Compound  Space group  Case  Functional  Remark  Result
Ti3RuPd4  P4/mmm  (110) surface, 11.2 Å film  DFT-HSE06  doubtful: it includes the strain energy of another functional's geometry  surface energy γ 1.86 J/m²
Ti₂Fe₂Rh₂GaAl  P4̄m2, No. 115  neutral vacant Ti site (Va_Ti) (site 2 of 2), 32-atom cell, from the pure elements  DFT-PBEsol  doubtful  formation enthalpy 4.51 eV
Hf₄C₂AsS(112̄0) surface  P6̄m2, No. 187  8.4 Å film  optB88-vdW  -  average DOS within approximately ±0.2 eV of the Fermi level 0.468 states/eV per atom
Ni₃Sb(1 1 1) surface  Pm3̄m, No. 221  4.2 Å film  DFT (LDA)  doubtful: the average over energy may be far from the value at the Fermi level itself, and can even change the other way  average DOS within approximately ±0.2 eV of the Fermi level 1.191 states/eV per atom
Rb₂N₃I(1 0 0) surface  P4/mbm, No. 127  6.2 Å film  DFT-HSE06  -  calculated VBM–CBM gap 4.79 eV
Y₃Cu₂Ga₇  C2/m, No. 12  substitutional Al impurity at the Ga site (Al_Ga) (7-fold site), 1 in 21  DFT-PBEsol  -  substitution energy 0.00 eV
Ag₃Cu₄(1 0 0) surface  I4/mmm, No. 139  7.1 Å film  DFT-HSE06  -  calculated VBM–CBM gap 0.00 eV
CsBeCl₃  C2/m, No. 12  substitutional Se impurity at the Cl site (Se_Cl) (3-fold site), 1 in 18  PET-OMat-S (machine-learned potential)  -  substitution energy 2.78 eV